* ScSnF7 [#4]: r²SCAN second-order elastic constant C46 8.6 GPa
* YAuSe2 [#31]: r2SCAN+rVV10 and r2SCAN second-order elastic constant C11 70.7 GPa, second-order elastic constant C12 42.7 GPa, second-order elastic constant C13 35.3 GPa, second-order elastic constant C22 69.8 GPa, second-order elastic constant C23 52.3 GPa, second-order elastic constant C33 71.2 GPa
* CdP2 [Pna21]: r²SCAN second-order elastic constant C44 40.9 GPa, second-order elastic constant C55 31.0 GPa, second-order elastic constant C66 30.9 GPa
* Ag2CdSiTeS3 [#8]: r²SCAN second-order elastic constant C46 -0.7 GPa
* Ba3As4 [#43]: r2SCAN+rVV10 and r2SCAN second-order elastic constant C11 60.1 GPa, second-order elastic constant C12 26.3 GPa, second-order elastic constant C13 20.8 GPa, second-order elastic constant C22 59.1 GPa, second-order elastic constant C23 25.6 GPa, second-order elastic constant C33 70.7 GPa
* Y6FeSi2S14 [P3]: r2SCAN and HSE06 second-order elastic constant C15 1.0 GPa
* InSb(P2O7)2 [#33]: r²SCAN second-order elastic constant C44 44.7 GPa, second-order elastic constant C55 45.8 GPa, second-order elastic constant C66 40.3 GPa
* α-magnesium silver antimonide: r²SCAN second-order elastic constant C11 102 GPa, second-order elastic constant C12 34.4 GPa, second-order elastic constant C13 55.5 GPa, second-order elastic constant C33 73.3 GPa, second-order elastic constant C44 36.0 GPa, second-order elastic constant C66 8.5 GPa
* thallium zinc phosphate (TlZnPO4) [#4]: r²SCAN second-order elastic constant C11 67.9 GPa, second-order elastic constant C12 35.6 GPa, second-order elastic constant C13 39.4 GPa, second-order elastic constant C22 93.9 GPa, second-order elastic constant C23 35.3 GPa, second-order elastic constant C33 51.9 GPa
* Sr3Al3NbSi2O14 [P321]: r²SCAN second-order elastic constant C11 165 GPa, second-order elastic constant C12 65.1 GPa, second-order elastic constant C13 75.8 GPa, second-order elastic constant C33 207 GPa, second-order elastic constant C44 63.7 GPa, second-order elastic constant C14 -4.7 GPa
* LiNbO3-type FeScO3 [R3c]: r2SCAN+U and HSE06 second-order elastic constant C11 338 GPa, second-order elastic constant C12 169 GPa, second-order elastic constant C13 126 GPa, second-order elastic constant C33 268 GPa, second-order elastic constant C44 86.5 GPa, second-order elastic constant C14 11.1 GPa
* SrLaCrO4 [#107]: r2SCAN+U and HSE06 second-order elastic constant C11 297 GPa, second-order elastic constant C12 67.9 GPa, second-order elastic constant C13 94.5 GPa, second-order elastic constant C33 301 GPa, second-order elastic constant C44 80.9 GPa, second-order elastic constant C66 76.4 GPa
* ordered AlSb0.125As0.875 [#216]: r²SCAN second-order elastic constant C11 112 GPa, second-order elastic constant C12 52.9 GPa, second-order elastic constant C44 55.3 GPa
* thallium pentasulfide (Tl2S5) [#19]: r2SCAN+rVV10 and r2SCAN second-order elastic constant C11 32.7 GPa, second-order elastic constant C12 10.1 GPa, second-order elastic constant C13 13.2 GPa, second-order elastic constant C22 33.3 GPa, second-order elastic constant C23 15.6 GPa, second-order elastic constant C33 34.4 GPa
* CoIn2SnO6 [#146]: r2SCAN+U and HSE06 second-order elastic constant C15 -3.0 GPa
* Ag2MgSnS4 [#111]: r²SCAN second-order elastic constant C11 68.0 GPa, second-order elastic constant C12 52.7 GPa, second-order elastic constant C13 50.7 GPa, second-order elastic constant C33 73.0 GPa, second-order elastic constant C44 20.5 GPa, second-order elastic constant C66 24.4 GPa